First-principles data

Q: What does binary-encounter-Bethe (BEB) theory on G0W0 levels//ωB97X-D3(BJ) give for gaseous RuF2Cl (name: chlorodifluororuthenium) (remark: not checked against measurements)?
A: The total electron-impact ionization cross section at 100 eV is 10.7 Å², the total electron-impact ionization cross section at 200 eV is 9.15 Å², the total electron-impact ionization cross section at 500 eV is 5.72 Å² and the total electron-impact ionization cross section at 1000 eV is 3.56 Å².

Task: estimate the binary-encounter-Bethe (BEB) theory on G0W0 levels//ωB97X-D3(BJ) result for gaseous SnCl2 (name: tin dichloride) (remark: not checked against measurements).
Answer: total electron-impact ionization cross section at 100 eV 10.5 Å², total electron-impact ionization cross section at 200 eV 7.79 Å², total electron-impact ionization cross section at 500 eV 4.33 Å² and total electron-impact ionization cross section at 1000 eV 2.57 Å²

Task: estimate the binary-encounter-Bethe (BEB) theory on G0W0 levels//ωB97X-D3(BJ) result for gaseous c-C4H6F2 (name: 1,1-difluorocyclobutane) (remark: not checked against measurements).
Answer: total electron-impact ionization cross section at 100 eV 11.6 Å², total electron-impact ionization cross section at 200 eV 9.84 Å², total electron-impact ionization cross section at 500 eV 6.09 Å² and total electron-impact ionization cross section at 1000 eV 3.77 Å²

Q: What does binary-encounter-Bethe (BEB) theory on G0W0 levels//ωB97X-D3(BJ) give for gaseous Si(OMe)4 (name: tetramethoxysilane) (remark: not checked against measurements)?
A: The total electron-impact ionization cross section at 100 eV is 21.3 Å², the total electron-impact ionization cross section at 200 eV is 17.5 Å², the total electron-impact ionization cross section at 500 eV is 10.6 Å² and the total electron-impact ionization cross section at 1000 eV is 6.48 Å².

Task: estimate the binary-encounter-Bethe (BEB) theory on G0W0 levels//ωB97X-D3(BJ) result for gaseous GeH3(vinyl) (name: vinylgermane) (remark: not checked against measurements).
Answer: total electron-impact ionization cross section at 100 eV 9.40 Å², total electron-impact ionization cross section at 200 eV 7.13 Å², total electron-impact ionization cross section at 500 eV 4.04 Å² and total electron-impact ionization cross section at 1000 eV 2.41 Å²

Task: estimate the binary-encounter-Bethe (BEB) theory on G0W0 levels//ωB97X-D3(BJ) result for gaseous GeFCl2 (name: dichlorofluorogermyl radical) (remark: not checked against measurements).
Answer: total electron-impact ionization cross section at 100 eV 10.3 Å², total electron-impact ionization cross section at 200 eV 8.18 Å², total electron-impact ionization cross section at 500 eV 4.81 Å² and total electron-impact ionization cross section at 1000 eV 2.92 Å²

Q: What does binary-encounter-Bethe (BEB) theory on G0W0 levels//ωB97X-D3(BJ) give for gaseous AlCl3(AsH3) (name: (arsine)trichloroaluminium) (remark: not checked against measurements)?
A: The total electron-impact ionization cross section at 100 eV is 17.0 Å², the total electron-impact ionization cross section at 200 eV is 12.8 Å², the total electron-impact ionization cross section at 500 eV is 7.16 Å² and the total electron-impact ionization cross section at 1000 eV is 4.26 Å².

Q: What does binary-encounter-Bethe (BEB) theory on G0W0 levels//ωB97X-D3(BJ) give for gaseous SiH2Et2 (name: diethylsilane) (remark: not checked against measurements)?
A: The total electron-impact ionization cross section at 100 eV is 15.7 Å², the total electron-impact ionization cross section at 200 eV is 12.1 Å², the total electron-impact ionization cross section at 500 eV is 6.91 Å² and the total electron-impact ionization cross section at 1000 eV is 4.14 Å².